| Crystal | Space group | Method | Density [g/cm³] | Cohesive energy [eV/atom] | States at Fermi level [per eV per atom] |
|---|---|---|---|---|---|
| Ir$_7$Ga$_8$ | Pm$\bar{3}$m | r2SCAN meta-GGA | 14.60 | 5.26 | 0.337 |